[PBE+D3] tetragonal Cu2CeSi2 (space group No. 139): Ce spin magnetic moment m_s = 0.00 μB; vs observed: ordered moment 0.1 μB (ThCr2Si2 type, for Ce, incommensurate spin-density-wave order, neutron diffraction)
[DFT (PBE)] CeN (space group Fm-3m): Ce spin magnetic moment m_s = 0.26 μB